With r2SCAN, we obtain for KTlGeF₆ [No. 149] an electrons per atom (filled shells, K 3p) of 6.0, a band centre from the valence band top (filled shells, K 3p) of -10.11 eV, an electrons per atom (filled shells, Tl 6s) of 1.9, a band centre from the valence band top (filled shells, Tl 6s) of -1.26 eV, an electrons per atom (filled shells, Tl 6p) of 0.3 and a band centre from the valence band top (filled shells, Tl 6p) of -2.70 eV.

With r2SCAN, we obtain for MnFe₅Rh₆ [No. 65] a nearest neighbours (Fe–Rh) of 2.58 Å and a nearest neighbours (Mn–Rh) of 2.62 Å.

Calculations on Li₃NiCoMnO₆ [No. 5] with r²SCAN+U yield a volume of 8.4 Å³ per atom.

With r2SCAN, we obtain for Sc₂TaPt₉ [No. 123] a computed band gap with spin-orbit coupling of 0.00 eV.

Calculations on Ba₂Ga [No. 62] with r2SCAN yield an electrons per atom (filled shells, Ba 5p) of 6.0, a band centre from the Fermi level (filled shells, Ba 5p) of -14.15 eV, an electrons per atom (filled shells, Ga 4s) of 1.7, a band centre from the Fermi level (filled shells, Ga 4s) of -5.31 eV, an electrons per atom (filled shells, Ga 4p) of 3.3 and a band centre from the Fermi level (filled shells, Ga 4p) of -0.66 eV.

Calculations on Ba₃ThS₇ [No. 44] with r²SCAN+rVV10 yield a hole mass (along b) of 1.4 m_e, a hole mass (along a) of 1.7 m_e and a hole mass (along c) of 12 m_e.

With r²SCAN+rVV10, we obtain for CaSn2P2 [P63/mmc] a formation energy of -0.55 eV per atom.

Calculations on KScNpCl₆ [No. 15] with r²SCAN+U yield a site moments (Sc) of 0.48 μB and a site moments (Np) of 3.82 μB.

Calculations on Y₄AgTe₃ [No. 65] with r²SCAN+rVV10 yield a states at the Fermi level of 0.67 per eV per atom.

With r2SCAN, we obtain for NiPt2Cu [P4/mmm] a net magnetic moment of 0.34 μB per atom.

With r2SCAN, we obtain for Y3PdPt2 [Cmmm] a permittivity at 633 nm (ε1) of -5.2 and a permittivity at 633 nm (ε2) of 9.5.

With r2SCAN, we obtain for Zn₄Ga₂Al₃ [No. 156] a computed band gap of 0.00 eV.